Calculated properties

CsScCdF6 (space group P312) by HSE => calculated bandgap energy 7.32 eV
rhombohedral KNaBeGeBr6 (space group R3, #146) by PET-MAD-S 1.6+D3(BJ) (machine-learned potential) (remark: without LO-TO splitting) => maximum zone-center phonon frequency (no LO-TO splitting) 629 cm⁻¹